Simulation summary

| Crystal | Symmetry | Case | Theory | Result |
|---|---|---|---|---|
| TaMoNiAl intermetallic | No. 216 | ε_[001] = +0.75%, uniaxial | vdW-DF-C09 | near-Fermi-level density of states (DOS, window half-width ≈ 0.2 eV) 0.484 states/eV per atom; Fermi velocity averaged over the Fermi surface 2.357 10⁵ m/s; ΔE vs. the undeformed cell 0.575 meV atom⁻¹; σ_uniaxial (tensile > 0) 1.606 GPa |
| MnCo intermetallic | No. 221 | ε_[001] = +3%, uniaxial | WC | near-Fermi-level density of states (DOS, window half-width ≈ 0.2 eV) 0.905 states/eV per atom; Fermi velocity averaged over the Fermi surface 3.139 10⁵ m/s; spin polarization P close to the Fermi level 81.29 %; maximum spin magnetic moment on a single atom 2.698 μ_B |
| BaRu2SiP | No. 107 | - | r²SCAN | near-Fermi-level density of states (DOS, window half-width ≈ 0.2 eV) 0.409 states/eV per atom |
| double perovskite Ba2CoWO6 | - | - | GGA-PBEsol | near-Fermi-level density of states (DOS, window half-width ≈ 0.2 eV) 0.465 states/eV per atom; spin polarization P close to the Fermi level -99.92 %; arithmetic mean of the Voigt and Reuss shear moduli 63.35 GPa; VRH-averaged elastic modulus E 166.5 GPa; c11 203.0 GPa; c12 122.2 GPa |
| BaIrPb intermetallic | No. 129 | - | r2SCAN+SOC | near-Fermi-level density of states (DOS, window half-width ≈ 0.2 eV) 0.699 states/eV per atom |
| TaPtNi2Al4 intermetallic | No. 160 | - | HSE | near-Fermi-level density of states (DOS, window half-width ≈ 0.2 eV) 0.217 states/eV per atom |
| PtCoO2 (platinum cobalt oxide) | No. 166 | - | r²SCAN | near-Fermi-level density of states (DOS, window half-width ≈ 0.2 eV) 0.127 states/eV per atom |
| Ti4CoCu3 intermetallic | No. 107 | - | DFT-LDA | near-Fermi-level density of states (DOS, window half-width ≈ 0.2 eV) 0.840 states/eV per atom |